Computed values

Compound; Symmetry; Case; Method; Remark; Result; experimental value
NiHf; P21/m; -; DFT (PBEsol); -; "cell parameter a 3.212 Å; unit-cell edge length b 4.026 Å; c 5.087 Å; volumetric mass density 12.53 g/cc; average distance from each atom to its closest neighbor 2.609 Å; β angle of the conventional unit cell 107.1 deg"; -
cubic BaF2; Fm-3m, #225; initial structure: fluorite; DFT (r2SCAN); -; "cell parameter a 6.187 Å; volumetric mass density 4.917 g/cc; average distance from each atom to its closest neighbor 2.679 Å; smallest separation between any barium atom and another atom 2.679 Å"; a = 6.2 Å (fluorite type), density 4.83 g/cm³ (cubic, 298 K)
tetragonal Ni2PtPdGeSi; P4mm, #99; -1.6% uniaxial strain parallel to [110]; DFT (r2SCAN); -; "cell parameter a 3.554 Å; c 6.157 Å; volumetric mass density 11.10 g/cc; average distance from each atom to its closest neighbor 2.346 Å; shortest center-to-vertex distance in the Pt coordination polyhedron 2.472 Å; largest Pt–ligand distance in the first coordination shell 3.044 Å"; -
monoclinic Ni6Zr2HfSc3; C2/m, #12; -; DFT (r2SCAN); -; "cell parameter a 9.030 Å; unit-cell edge length b 6.298 Å; c 7.110 Å; volumetric mass density 7.387 g/cc; average distance from each atom to its closest neighbor 2.666 Å; β angle of the conventional unit cell 109.5 deg"; -
orthorhombic ordered Si1.5Ge0.5C; Imm2, #44; -; DFT (r2SCAN); -; "cell parameter a 3.242 Å; unit-cell edge length b 10.11 Å; c 4.808 Å; volumetric mass density 3.812 g/cc; average distance from each atom to its closest neighbor 1.985 Å"; -
hexagonal Li3P; -; under 9 GPa; DFT (r2SCAN); -; "cell parameter a 4.014 Å; c 7.103 Å; volumetric mass density 1.736 g/cc; average distance from each atom to its closest neighbor 2.329 Å; shortest center-to-vertex distance in the P coordination polyhedron 2.317 Å; largest P–ligand distance in the first coordination shell 2.596 Å"; Li3P (hexagonal, P63/mmc) at ambient pressure: a = 4.264 Å, density 1.43 g/cm³
tetragonal TaCuAg2Te4; P-42m, #111; under 6 GPa; DFT (r2SCAN); -; "cell parameter a 6.030 Å; c 5.741 Å; volumetric mass density 7.721 g/cc; average distance from each atom to its closest neighbor 2.571 Å; shortest center-to-vertex distance in the Te coordination polyhedron 2.505 Å; largest Te–ligand distance in the first coordination shell 2.698 Å"; -
cubic PtTiSi; F-43m, #216; under 6 GPa; DFT (r2SCAN); -; "cell parameter a 5.810 Å; volumetric mass density 9.180 g/cc; average distance from each atom to its closest neighbor 2.516 Å; shortest center-to-vertex distance in the Pt coordination polyhedron 2.516 Å; largest Pt–ligand distance in the first coordination shell 2.516 Å; volumetric strain -3.058 %"; -
AlTi2N MAX phase; -; -; DFT (r2SCAN); -; "cell parameter a 2.978 Å; c 13.61 Å; volumetric mass density 4.345 g/cc; average distance from each atom to its closest neighbor 2.263 Å; shortest center-to-vertex distance in the Al coordination polyhedron 2.821 Å; largest Al–ligand distance in the first coordination shell 2.978 Å"; a = 2.99, c = 13.61 Å, density 4.3 g/cm³ (H phase, from X-ray lattice parameters)
cubic MoMgSrBaO6; F-43m, #216; under 10 GPa; DFT (r2SCAN); -; "cell parameter a 7.838 Å; volumetric mass density 6.086 g/cc; average distance from each atom to its closest neighbor 2.086 Å; shortest center-to-vertex distance in the Mo coordination polyhedron 1.900 Å; largest Mo–ligand distance in the first coordination shell 1.900 Å; volumetric strain -6.031 %"; -
TiRhCuSn; F-43m; -; DFT (r2SCAN); -; "cell parameter a 6.261 Å; volumetric mass density 9.013 g/cc; average distance from each atom to its closest neighbor 2.711 Å"; -
trigonal SnPb5S5Te; P3m1, #156; -; r2SCAN+rVV10; -; "cell parameter a 4.130 Å; c 22.89 Å; volumetric mass density 7.084 g/cc; average distance from each atom to its closest neighbor 2.863 Å; shortest center-to-vertex distance in the S coordination polyhedron 2.832 Å; largest S–ligand distance in the first coordination shell 3.248 Å"; -
monoclinic SbN2Se2; C2/m, #12; -; r2SCAN+D3(BJ); -; "cell parameter a 6.670 Å; unit-cell edge length b 3.824 Å; c 10.02 Å; volumetric mass density 4.032 g/cc; average distance from each atom to its closest neighbor 2.095 Å; mean nearest-neighbour (NN) distance of selenium for a coordination number of 3 2.765 Å"; -
trigonal CrMo2S2Se4; P3m1, #156; -; r2SCAN+rVV10; "not the ground state; doubtful"; "cell parameter a 3.224 Å; c 19.71 Å; volumetric mass density 5.838 g/cc; average distance from each atom to its closest neighbor 2.453 Å"; -
Au2Sb; P63/mmc; -; DFT (PBEsol); -; "cell parameter a 4.155 Å; c 8.529 Å; volumetric mass density 13.43 g/cc; average distance from each atom to its closest neighbor 2.770 Å"; -
8H-SiC; -; under 5 GPa; DFT (r2SCAN); -; "cell parameter a 3.057 Å; c 19.99 Å; volumetric mass density 3.293 g/cc; average distance from each atom to its closest neighbor 1.872 Å; shortest center-to-vertex distance in the Si coordination polyhedron 1.871 Å; largest Si–ligand distance in the first coordination shell 1.879 Å"; "SiC (8H1 (ccch stacking), P63mc) at ambient pressure: a = 3.079, c = 20.147 Å; SiC (phase not stated) at ambient pressure: density 3.2 g/cm³ (fiber)"